Computed values

1. tetragonal (P42/nmc) ZrO2 with Pr on 6.25% of the cation sites and compensating vacancies on 1.56% of the O sites, stress-free, one quasi-random Zr30Pr2O63 cell: DFT-HSE06 (remark: not checked against measurements; 4f levels left out) computed band gap (counting any defect levels) 5.61 eV
2. Y-substituted wurtzite Al₀.₇₅Sc₀.₂₅N (12.5% cation-site substitution), fully relaxed, single Al₃₀Sc₁₂Y₆N₄₈ SQS: DFT-HSE06 (remark: this method missed its lab check) computed band gap (counting any defect levels) 4.41 eV